First-principles data

## the reaction Ru(acac)3(g) + 3 HCHO(g) → Ru(s) + 27/4 C2H4(g) + 9/2 CO2(g), acac: acetylacetonate
RPBE//rev-vdW-DF2 results
remark: this method missed its lab check, putting depositions too far uphill
electronic energy change of the reaction, ΔE: -1.62 eV
Gibbs free energy change at 200 °C for gaseous reactants and products each at 1 bar: -7.19 eV
Gibbs free energy change at 300 °C for gaseous reactants and products each at 1 bar: -8.27 eV
Gibbs free energy change at 400 °C for gaseous reactants and products each at 1 bar: -9.33 eV

## reaction Ir(acac)(CO)2(g) + 3 H2O(g) → Ir(s) + 7 CO(g) + 13/2 H2(g), acac: acetylacetonate
rev-vdW-DF2 results
remark: this method missed its lab check, putting depositions too far uphill
electronic energy change of the reaction, ΔE: 9.52 eV
Gibbs free energy change at 200 °C for gaseous reactants and products each at 1 bar: 1.69 eV
Gibbs free energy change at 300 °C for gaseous reactants and products each at 1 bar: 0.40 eV
Gibbs free energy change at 400 °C for gaseous reactants and products each at 1 bar: -0.89 eV

## reaction MoOCl3(g) + 3/2 HCHO(g) → Mo(s) + CO2(g) + 1/2 CO(g) + 3 HCl(g)
RPBE//rev-vdW-DF2 results
remark: this method missed its lab check, putting depositions too far uphill
electronic energy change of the reaction, ΔE: 0.47 eV
Gibbs free energy change at 200 °C for gaseous reactants and products each at 1 bar: -0.67 eV
Gibbs free energy change at 300 °C for gaseous reactants and products each at 1 bar: -0.88 eV
Gibbs free energy change at 400 °C for gaseous reactants and products each at 1 bar: -1.08 eV

## RhF6(g) + 3/2 SiH4(g) → Rh(s) + 3/2 SiF4(g) + 3 H2(g)
r2SCAN+rVV10//rev-vdW-DF2 results
remark: this method missed its lab check, putting depositions too far uphill
electronic energy change of the reaction, ΔE: -15.61 eV
Gibbs free energy change at 200 °C for gaseous reactants and products each at 1 bar: -16.67 eV
Gibbs free energy change at 300 °C for gaseous reactants and products each at 1 bar: -16.88 eV
Gibbs free energy change at 400 °C for gaseous reactants and products each at 1 bar: -17.09 eV